1. As2 In5 Sb1 Sn1 Te1 in No. 1: BEEF-vdW (remark: doubtful: it includes the strain energy of another functional's geometry) mixing energy relative to In5SnSb3Te and In5SnAs3Te in the P1 structure 2.615 meV/atom